{"formula": "gas-phase dissociative ionization e⁻ + SiF3(OSiMe3) → SiF3⁺ + OSiMe3 + 2 e⁻", "xc": "CCSD(T)//ωB97X-D3(BJ)", "remark": "not checked against measurements", "thermodynamic threshold (T = 0 K) [eV]": 15.47}
{"formula": "In on Si's site near the interface of amorphous SiO2 on amorphous InGaZnO4 (model 2)", "case": "5.7 Å into the amorphous SiO2 from interface 1, at a site bonded to 4 O, Fermi level at the VBM of amorphous InGaZnO4, against tetragonal In and Si", "xc": "r2SCAN meta-GGA", "remark": "one site in one model; not checked against measurements", "ΔE_f, charge state +1 [eV]": 7.87, "ΔE_f, charge state -1 [eV]": 6.68}
{"formula": "Si(111), with one CH3 on each top Si atom", "case": "surface C atom (bonded to 3 H, and to F of the adsorbate; 3.1 Å above the adsorbate-free surface's top heavy atom) beside reacted XeF2 (split into Xe (with no bond to the surface), CH3F (with CH3 from the slab, with no bond to the surface) and F (on Si)), coverage 0.87 per nm²", "xc": "r2SCAN+rVV10", "remark": "other products may be lower", "r(C-H) [Å]": 1.09, "C(surface)-F(adsorbate) bond distance [Å]": 1.39}
{"formula": "GeH3⁻ channel of dissociative electron attachment to gaseous GeH3(hmds), with loss of neutral hmds", "case": "hmds: bis(trimethylsilyl)amido", "xc": "r2SCAN-D4//ωB97X-D3(BJ)", "remark": "not checked against measurements", "thermodynamic threshold (T = 0 K) [eV]": 1.90}
{"formula": "cubic iridium (Ir)", "sg": "Fm-3m", "case": "Mo solute atom at the (111) surface, unreconstructed stepped (332) surface, 12.5 Å wide terraces, close-packed B steps with triangular microfacets, decorated with one Mo adatom every 8.1 Å along the edge", "xc": "DFT (PBEsol)", "remark": "converged only to about 0.04 eV", "work function minus that of the bare surface [eV]": -0.35}
{"formula": "monoclinic ZrO2(010) between TiN(001) electrodes with 5.5 more O per nm²", "case": "N atom (bonded to 1 N at 1.36 Å and 3 Ti at 2.03 to 2.04 Å; bonded to the added N; in the electrode's outer plane) at N on O's site (0.7 Å outside the electrode's outer plane) in a stack", "xc": "PBEsol ΔSCF on r2SCAN geometries", "remark": "atoms' shifts narrowly missed their lab check; one small model of the interface; includes a wider rearrangement of the stack; atoms move off their sites", "defect-induced shift in the N 1s binding energy of the same atom [eV]": 0.93, "initial-state contribution to the N 1s core-level shift relative to the same atom without the defect [eV]": 0.62, "final-state (screening) contribution to the N 1s binding energy shift relative to the same atom in the defect-free structure [eV]": 0.31}
{"formula": "gaseous GeH2(SiH3)", "case": "name: dihydrido(silyl)germanium", "xc": "binary-encounter-Bethe (BEB) theory on G0W0 levels//ωB97X-D3(BJ)", "remark": "not checked against measurements", "total electron impact ionisation cross-section at 70 eV [Å²]": 9.48, "total electron impact ionisation cross-section at 100 eV [Å²]": 8.63, "total electron impact ionisation cross-section at 200 eV [Å²]": 6.21, "total electron impact ionisation cross-section at 500 eV [Å²]": 3.38, "total electron impact ionisation cross-section at 1000 eV [Å²]": 1.98}
{"formula": "hexagonal ruthenium (Ru)", "sg": "P6_3/mmc", "case": "pair of boron and oxygen interstitials, 96-site cell, d(B–O) = 3.16 Å, 1 host neighbor in common, CN(B–Ru) = 6, CN(O–Ru) = 4", "xc": "RPBE on rescaled r2SCAN geometries", "remark": "not checked against measurements; may not be converged with the cell's size", "pair binding energy (positive when binding is favorable) [eV]": -0.159}
{"formula": "cubic ordered Ga0.25Al0.75P", "sg": "P-43m", "case": "gold substitutional on aluminum (Au_Al), ordered alloy", "xc": "DD-RSH-CAM", "ZPL energy for electron capture by the 0 charge state [eV]": 1.43, "reorganization energy for electron capture by the q = 0 defect [eV]": 0.18, "⟨ħω⟩ (e⁻ capture, initial q = 0) [meV]": 35, "Huang–Rhys factor (lower bound) for electron capture in the 0 charge state": 5.1, "classical electron capture barrier for charge state 0 [eV]": 2.16, "emission maximum assuming radiative electron capture by a center of charge 0 [eV]": 1.25}
{"formula": "WCl5 on clean GaN(10-10)", "case": "adsorbed as the whole molecule, 1.01 per square nanometre", "xc": "RPBE-D3//r2SCAN+rVV10", "remark": "not checked against measurements; at best metastable, as a reacted form is lower in r2SCAN+rVV10", "E_ads (negative for stable adsorption) [eV]": -3.78}
{"formula": "gas-phase protolysis Pt(MeCp)(CH3)(OH)2 + H2O → Pt(MeCp)(OH)3 + CH4", "xc": "r2SCAN-D4//ωB97X-D3(BJ)", "remark": "the same calculation in ωB97M-V missed its lab check on transition metals' reaction enthalpies", "enthalpy of reaction at 298 K [kJ mol⁻¹]": 12.1}
{"formula": "coherent Si0.5Ge0.5/Si(001) heterostructure with Si0.5Ge0.5 strained to the substrate", "case": "Si atom (bonded to 2 Si at 2.35 to 2.48 Å and 1 Ge at 2.40 Å; 2.1 Å from the defect's centre; 6.3 Å into the Si0.5Ge0.5 from the interface) at a Ge vacancy (charge 0; 4.9 Å into the Si0.5Ge0.5 from the interface) in a stack", "xc": "HSE06 hybrid DFT", "remark": "one small model of the interface", "silicon partial atomic charge (IAO scheme, ground state) [e]": 0.01}
{"formula": "HfZrO4", "sg": "Pc", "case": "S on O's site, on the O site with 2 Hf + 2 Zr neighbours at a mean 2.19 Å, net spin 0 μB at charge +4 and 1 μB at charge +3, in a metastable form at charge +3", "xc": "HISS", "remark": "it has rearranged away from the named sites; one charge is never the lowest (negative U); an unsure charge correction; such values missed their lab check", "structural relaxation energy of the q = +4 state from the atomic positions of the q = +3 state [eV]": 3.21, "structural relaxation energy of the q = +3 state from the atomic positions of the q = +4 state [eV]": 2.21}
{"formula": "the third transition state in the aqueous cleavage of the Ge-O bond of Ge(OH)3-OGe(OH)3 (a cluster model of GeO2) by H3PO4", "case": "2 further explicit waters, etchant at 1 mol/L, associative path; at this point: Ge-O breaks", "xc": "B3LYP-D4/C-PCM", "Ge–O distance to the leaving group [Å]": 2.573, "magnitude of the imaginary wavenumber [cm^-1]": 65}
{"formula": "OH-terminated amorphous HfO2 (6.7 OH nm⁻²)", "case": "reaction O-ZrCl3* + H2O → O-ZrCl2(OH)* + HCl (co-reactant's ligand exchange; following O-H* + ZrCl4 → O-ZrCl3* + HCl; the grafted Zr is bonded to one O and one OH of the surface), periodic cell with a 1.19 nm² cross section", "xc": "RPBE//r2SCAN+rVV10", "remark": "not checked against measurements; includes a rearrangement of the surface; one patch of a glass that a learned potential made", "reactant adsorption energy (negative if bound) [eV]": -0.39}
{"formula": "amorphous SiO2 sandwiched between TiN(001) electrodes with 1.7 additional O atoms/nm²", "case": "Si atom (bonded to 2 O at 1.63 to 1.70 Å and 2 N at 1.64 to 1.76 Å; bonded to the added N; 2.1 Å into the amorphous SiO2 from the electrode's outer plane) at N on O's site (1.9 Å into the amorphous SiO2 from the electrode's outer plane) in a stack", "xc": "PBEsol ΔSCF on r2SCAN geometries", "remark": "atoms' shifts narrowly missed their lab check; one small model of the interface; the shift's zero is unsure by a few tenths of an eV; the frozen core made Si's shifts 12% too large in test molecules", "Si 2p BE shift (reference: mean peak position in defect-free amorphous SiO2, 3–5.5 Å from the metal) [eV]": -1.44, "initial-state part of the Si 2p XPS chemical shift, measured from the mean line position 3–5.5 Å away from the metal in amorphous SiO2 with the defect absent [eV]": -0.57, "Si 2p ΔBE, final-state part (ref. mean line 3–5.5 Å from the metal in defect-free a-SiO2) [eV]": -0.87}
{"formula": "α-cristobalite SiO2(101) surface with 4.9 single silanol groups per nm²", "case": "band of the Hf-O stretch of OH bonded to Hf and Ta (mixed with the Ta-O stretch of OH bonded to Hf and Ta; one mode per cell) at the reacting site after the step Ta-O-H* + HfCl4 → Ta-O-HfCl3* + HCl (earlier: TaCl5 binds at O-H and loses Cl as HCl, then H2O replaces the grafted group's Cl with OH, releasing HCl (four times)), lateral cell size 1.6 nm²", "xc": "DFT (PBEsol)", "remark": "the product may have lower forms", "mean length of the bonds involved in the stretch [Å]": 2.138}
{"formula": "clean MgO(100) slab", "case": "Si atom (bonded to 2 N and 2 C) of intact adsorbed SiMe2(NMe2)2, coverage = 0.71/nm2", "xc": "r2SCAN on r2SCAN+rVV10 geometries", "net Bader charge of the silicon atom in the ground state [e]": 2.92, "final-state Bader charge of Si, including the core-hole charge [e]": 2.33, "ΔN_Bader of the adsorbate (core-hole state minus ground state, overestimates charge transfer)": 0.10}
{"formula": "non-crystalline In-Ga oxide of metal composition In:Ga = 1:2", "case": "Ga atom (bonded to 5 O at 1.86 to 2.09 Å), quenched structure 8, no defects", "xc": "r2SCAN meta-GGA", "remark": "such values missed their lab check; a learned potential made the glass", "⁷¹Ga quadrupolar coupling constant C_Q [MHz]": 12.4, "EFG asymmetry parameter η": 0.32}
{"formula": "first transition state in the aqueous cleavage of the Si-O bond of SiH(CH3)2-OSiH3 (a cluster model of a silylated oxide or low-k film) by HF", "case": "3 further explicit waters, etchant at 1 mol/L, associative path; at this point: Si-F forms and 2 H transfers", "xc": "B3LYP-D4/C-PCM", "Si–O distance to the leaving group [Å]": 1.810, "magnitude of the imaginary wavenumber [cm^-1]": 495, "interatomic distance r(Si-F) for the developing bond [Å]": 1.996, "entering group–reaction centre–leaving group angle [degrees]": 168}
{"formula": "non-crystalline In-Ga oxide of metal composition In:Ga = 2:1", "case": "O atom (bonded to 2 In and 1 Ga; to 2 In and 2 Ga without the defect; 3.40 Å from the defect) at interstitial H (charge -1; as a hydroxyl; nearest metals In at 2.8 Å, In at 2.9 Å, Ga at 2.9 Å, In at 3.0 Å and In at 3.1 Å)", "xc": "LAK on r2SCAN geometries", "remark": "such values missed their lab check; a learned potential made the glass; metals trap two of the electrons, and in HSE06 such forms are almost never as stable as charge +1; includes a lasting rearrangement of the glass; the sign means little, as η is near 1", "C_Q(¹⁷O) [MHz]": -4.40}
{"formula": "subsurface O interstitial in RhAl(110) (Al/Rh termination)", "case": "1.3 O atoms/nm², lowest-energy site within 2.15 Å below the surface", "xc": "rev-vdW-DF2", "Δz of O from the topmost clean-surface atoms (positive outward) [Å]": -1.44, "O–Al nearest-neighbour distance [Å]": 1.80, "O–Rh nearest-neighbour distance [Å]": 2.03, "partial charge on O from Bader analysis [e]": -1.36}
{"formula": "H3PO4-induced Ge–O bond scission in GeF3-OSi(OH)3 (a cluster representing germanium silicate) in water", "case": "3 added explicit waters, c(etchant) = 1 mol/L, along the associative path", "xc": "PBE0-D3(BJ)/SMD//B3LYP-D4", "remark": "this method missed its lab check", "reactant-complex free energy at 25 °C, referenced to the free reactants [kJ mol⁻¹]": 11.1, "free energy of intermediate 1 (adduct) at 25 °C with respect to the separated reactants [kJ mol⁻¹]": 6.0, "ΔG of TS2 vs. separated reactants (H transfer, 25 °C) [kJ mol⁻¹]": 10.0, "free energy of intermediate 2 (an adduct) with respect to the isolated reactants at 25 °C [kJ mol⁻¹]": -38.8, "Gibbs energy of the third activated complex (Ge-O bond forming) minus the summed Gibbs energies of the individual reactants at 25 °C [kJ mol⁻¹]": -13.9, "Int3 adduct free energy vs. free reactants (25 °C) [kJ mol⁻¹]": -50.2}
{"formula": "cubic copper (Cu)", "sg": "Fm-3m", "case": "pair of substitutional Ni and F atoms on the Cu sublattice, 108-site supercell, 3.99 Å apart on lattice sites 3.57 Å apart, no shared host neighbours", "xc": "PBEsol on rescaled r2SCAN geometries", "remark": "the same calculation in r2SCAN missed its lab check on indium's pairs in Cu and Ag", "pair binding energy (positive when binding is favorable) [eV]": -0.006}